Crystal & Case & Functional & Bond length C-H [Å] & Bond length C-C [Å] & Height above the adsorbate-free surface's top heavy atom [Å] \\
\hline
(101) surface of α-cristobalite SiO$_{2}$ with a single-silanol density of 4.9 nm⁻² & C atom (in a molecule with no bond to the surface; bonded to 3 H and C; one of 4 alike) of intact adsorbed SiH3(NiPr2), surface coverage 0.61 nm⁻² & r2SCAN+rVV10 & 1.09 & 1.52 & 2.0 \\